Computed values

hexagonal BN, oxygen-for-nitrogen substitution (O_{N}) by r2SCAN+rVV10 with HSE06 band edges + a polaron self-interaction correction (remark: this method missed its lab check on levels) => ZPL for capture of a valence-band hole (initial charge state 0) 4.24 eV, Franck–Condon relaxation energy on hole trapping by the 0 charge state 1.58 eV, mean phonon energy ħω for hole capture at q = 0 97 meV, lower limit of the Huang-Rhys parameter for hole capture at q = 0 16.4, classical energy barrier for hole capture by multiphonon emission at charge 0 1.12 eV, emission FWHM at 300 K for hole capture in charge state 0 0.94 eV
GaN, copper-for-gallium substitution (Cu_{Ga}) by r2SCAN with HSE06 band edges (remark: this method missed its lab check on levels) => zero-phonon line for electron capture in charge state 0 1.71 eV, E_rel (e⁻ capture at q = 0) 0.37 eV, mean phonon energy Eph for capture of an electron by the 0 charge state 68 meV, Huang–Rhys factor S (lower bound, electron capture, q = 0) 5.4, classical ΔEb for nonradiative electron capture at charge 0 1.23 eV, 300 K emission peak width (FWHM) for capture of a CBM electron by the 0 charge state 0.40 eV